ZrAl (P4/mmm), +0.8% uniaxial strain along [001]
functional: PBEsol
calculated E_g: 0.00 eV
experiment: unstrained ZrAl (Cmcm): band gap = 0 eV (metallic, no gap)

Zr2TiN3 (#10)
functional: PBE
remark: doubtful
heat of formation: -1.70 eV atom⁻¹

In2Ge2O7 (Fd-3m), +1.2% biaxial strain in the (001) plane
functional: GLLB-SC
effective mass of electrons: 0.24 m_e

GeSc2SeTe3 (#44)
functional: PBE
calculated density: 5.296 g/cm^3
average distance from each atom to its closest neighbor: 2.780 angstrom
unit cell dimension a: 5.801 angstrom
unit cell dimension b: 5.880 angstrom
cell parameter along the c axis: 11.48 angstrom
average distance from the Sc site to its first coordination shell: 2.893 angstrom

Ga2SiTe (#156), +1% (0001) biaxial strain
functional: PBE+D3(BJ)
relative change in the (0001) interplanar spacing: -0.322 %

CsNaH2O2 (Pm)
functional: SevenNet-l3i5+D3(BJ) (machine-learned potential)
heat of formation: -1.30 eV atom⁻¹

VReS4, sheet, uniaxial Δa/a_0 = +4.5%, with a the shortest lattice vector
functional: PBE
unit cell dimension a: 3.268 angstrom
unit cell dimension b: 5.371 angstrom
average distance from each atom to its closest neighbor: 2.352 angstrom
geometric thickness (center to center of the outermost atoms): 3.030 angstrom
min. S–1NN distance: 2.342 angstrom
longest center-to-vertex distance in the S coordination polyhedron: 2.405 angstrom

MgZnGe2O6 (#8)
functional: PBEsol
remark: doubtful
hole effective mass m_h* harmonically averaged over directions: 1.892 m_e

LuInGa2O6 (#164), ε_biax = -3% in the (0001) plane, all other strains zero
functional: HSE06@PBE
calculated lowest direct bandgap: 4.559 eV

CSi3 (R3m)
functional: r²SCAN
heat of formation: 0.27 eV atom⁻¹

NbMoO5 (#38), +1% (010) biaxial strain
functional: PBEsol
V/N: 13.6 Å^3/atom

Zr2GeSiO8 (#82)
functional: AM05
V/N: 10.2 Å^3/atom

Sr2ZrTiO6 (#124), +1% (001) biaxial strain
functional: PBEsol
V/N: 13.0 Å^3/atom

zinc selenate (ZnSeO4) (#62)
functional: HSE03
calculated lowest direct bandgap: 3.785 eV

PtAu (#187), +1% axial strain along [0001] at fixed cross-section
functional: r²SCAN
DOS within ~0.2 eV of E_F: 0.463 states/eV per atom
mean Fermi velocity ⟨v_F⟩: 8.041 10⁵ m/s
ΔE vs. the undeformed cell: 1.401 meV/atom
σ (uniaxial, tension positive): 2.487 GPa

NaLiTiCoO4 (#8), +3% [001]/[010] shear strain
functional: PW91
net magnetic moment μ: 0.38 μ_B/atom